formula & case & functional & remark & result \\
\hline
amorphous In-Ga-O with In:Ga = 2:1 & In atom (bonded to 5 O at 2.04 to 2.45 Å), defect-free, melt-quenched sample 6 & r²SCAN & such values missed their lab check, which had only other elements; a learned potential made the glass & quadrupole coupling constant C_Q of ¹¹⁵In 209 MHz; quadrupole asymmetry parameter η 0.51 \\
amorphous In-Zn-O with In:Zn = 1:1 & In atom (bonded to 5 O; 2.63 Å from the defect) at interstitial H (charge +1; as a hydroxyl; nearest metals Zn at 2.5 Å, In at 2.6 Å, In at 2.6 Å, In at 2.7 Å and In at 3.1 Å) & HSE06 on r2SCAN geometries & such values missed their lab check, which had only other elements; a learned potential made the glass; includes a lasting rearrangement of the glass & quadrupole coupling constant C_Q of ¹¹⁵In 311 MHz \\
amorphous In-Zn oxide (In:Zn = 2:1) & In atom (bonded to 6 O at 2.07 to 2.38 Å) (the lower in coupling of 2 such), defect-free, quenched sample 7 & r²SCAN & such values missed their lab check, which had only other elements; a learned potential made the glass & quadrupole coupling constant C_Q of ¹¹⁵In -233 MHz; quadrupole asymmetry parameter η 0.21 \\
amorphous In-Zn oxide (In:Zn = 5:1) & In atom (bonded to 6 O at 2.13 to 2.28 Å) (the higher in coupling of 2 such), defect-free, quenched sample 5 & HSE06 on r2SCAN geometries & such values missed their lab check, which had only other elements; a learned potential made the glass & quadrupole coupling constant C_Q of ¹¹⁵In 220 MHz \\
amorphous multicomponent oxide with In, Ga and Zn cations in a mole ratio of 1:1:4 & In atom (with a share of the trapped electrons; neighbours O at 2.18, 2.22, 2.37 and 2.41 Å; nearest metal Zn at 2.70 Å; 1.45 Å from the defect) at an O vacancy with one H 3.0 Å away (charge -1; as H on metal; the missing O was bonded to 1 In and 2 Zn; the metals nearest to the vacant site are In at 1.5 Å, Zn at 1.7 Å, Zn at 2.6 Å, Ga at 3.1 Å and Zn at 3.1 Å) & r²SCAN & such values missed their lab check, which had only other elements; a learned potential made the glass; metals trap two of the electrons, and in HSE06 such forms are almost never as stable as charge +1 & quadrupole coupling constant C_Q of ¹¹⁵In -220 MHz; quadrupole asymmetry parameter η 0.45 \\
amorphous multicomponent oxide with In, Ga and Zn cations in a mole ratio of 10:1:1 & In atom (bonded to 6 O; to 5 O without the defect; 3.04 Å from the defect) at an O vacancy with one H 3.1 Å away (charge -1; as H on metal; the missing O was bonded to 4 In; the metals nearest to the vacant site are In at 1.7 Å, In at 1.9 Å, In at 2.2 Å, In at 3.1 Å and In at 3.7 Å) & LAK on r2SCAN geometries & such values missed their lab check, which had only other elements; a learned potential made the glass; it may ionize in a larger cell; metals trap two of the electrons, and in HSE06 such forms are almost never as stable as charge +1 & quadrupole coupling constant C_Q of ¹¹⁵In -269 MHz \\
amorphous multicomponent oxide with In, Ga and Zn cations in a mole ratio of 5:1:3 & In atom (bonded to 6 O; 2.61 Å from the defect) at interstitial H (charge +1; as a hydroxyl; nearest metals Ga at 2.5 Å, In at 2.6 Å, In at 2.6 Å, In at 2.9 Å and In at 3.1 Å) & r²SCAN & such values missed their lab check, which had only other elements; a learned potential made the glass & quadrupole coupling constant C_Q of ¹¹⁵In 115 MHz; quadrupole asymmetry parameter η 0.54 \\
amorphous In$_2$O$_3$ (a-In$_2$O$_3$) & In atom (bonded to 6 O; 2.74 Å from the defect) at two interstitial H from a split H2 (charge 0; as one H on metal and a hydroxyl; the metals nearest to either H are In at 1.7 Å, In at 2.7 Å, In at 2.8 Å, In at 2.9 Å and In at 3.2 Å) & HSE06 on r2SCAN geometries & such values missed their lab check, which had only other elements; a learned potential made the glass; includes a lasting rearrangement of the glass & quadrupole coupling constant C_Q of ¹¹⁵In 251 MHz \\